CuAl3As2Se2 (space group P-4m2) | r²SCAN | V/N 22.2 Å3/atom
Cm2Tl3Pb3 (space group Pmmm) | r²SCAN | formation energy per atom -0.32 eV atom⁻¹